DFT results

crystal  space group  case  functional  remark  formation energy [eV per atom]
TaV2WCN3  P3m1  -  DFT-PBE  -  -0.64
AsSbSeTe2  -  sheet  DFT-PBEsol  -  -0.09
Fe3Ni3C2  C2  -  DFT-r2SCAN  doubtful: it includes the strain energy of another functional's geometry  0.12
LiFe2BiO4  P4/nmm  -  PBE+U  -  -1.65
In2Sb2SeTe5  R3m  -  optB88-vdW  doubtful: it includes the strain energy of another functional's geometry  -0.21
Gd3YV4O16  C222  -  PBE+U  -  -3.18
Cu3Ru3Sc2C2  Pmmm  -  DFT-PBE  -  -0.08
FeLuSr2O5  Ima2  -  PBE+U  -  -3.03
CoPd  P4/mmm  -  WC  doubtful: it includes the strain energy of another functional's geometry  0.09
MnNbSi  P-62m  -  r2SCAN+rVV10  doubtful: it includes the strain energy of another functional's geometry  -0.52
RbBr2I  P4/mmm  -  DFT-PBEsol  -  -0.94
K2Na2OCl2  I4/mmm  -  DFT-r2SCAN  doubtful: it includes the strain energy of another functional's geometry  -1.68
SnSi2Ge3  P3m1  -  SCAN  doubtful: it includes the strain energy of another functional's geometry  0.10
AlGaInP3  P6_3mc  -  LAK  doubtful: it includes the strain energy of another functional's geometry  -0.55
stannite HgCu2SiTe4  -  -  MACE-MPA-0 (machine-learned potential)  -  -0.14
Ga3InP3As  Cm  -  optB88-vdW  -  -0.34